At the r2SCAN+rVV10 level, MnTeS (P2/m) shows a resistivity–mean free path product along the worst axis of 46.9 ×10⁻¹⁶ Ω m² and a current spin polarisation P of 45 %.

According to r2SCAN meta-GGA, Sr<sub>2</sub>Fe<sub>2</sub>OS<sub>2</sub>F<sub>2</sub> (I4/mmm) has an electron effective mass m* of 32.00 m0.

According to r2SCAN+rVV10, V<sub>3</sub>WTe<sub>7</sub>Se (R3m) has a bare plasma frequency ω<sub>pl</sub> of 0.69 eV, a square root of the mean-square Fermi velocity of 2.17 ×10⁵ m/s, a product of resistivity and mean free path of 248 ×10⁻¹⁶ Ω m², an ω<sub>p</sub>,min of 0.13 eV, a largest intraband plasma frequency of 0.84 eV and a ρ × λ (best axis) of 170 ×10⁻¹⁶ Ω m².

According to r2SCAN+rVV10, CsMnInTe<sub>3</sub> (C2/c) has a magnetic moment per atom of 0.00 μB/atom.

According to r2SCAN meta-GGA, ZrAs (R3m) has a perceptual lightness L* of 72, a CIELAB a* of 5, a CIELAB b* of -1 and a chroma in the CIE L*a*b* colour space of 5.

According to r2SCAN+U, SrFe<sub>2</sub>AmO<sub>6</sub> (Pmn2<sub>1</sub>) has an electric field gradient V<sub>zz</sub> at Sr of 7.08 ×10²¹ V/m², an EFG asymmetry (Sr) of 0.22, an abs(C<sub>Q</sub>) for Sr of 52.2 MHz, a highest Sr NQR frequency of 8.67 MHz, an electric field gradient V<sub>zz</sub> at Fe of -3.19 ×10²¹ V/m² and an EFG asymmetry (Fe) of 0.41.

According to r2SCAN meta-GGA, NaNdP4O12 (P21/c) has a bulk modulus B<sub>0</sub> of 51 GPa.

According to r2SCAN meta-GGA, Sr<sub>2</sub>Ni<sub>4</sub>SnSi (P-3m1) has a density of states at the Fermi level with spin-orbit coupling of 0.58 per eV per atom.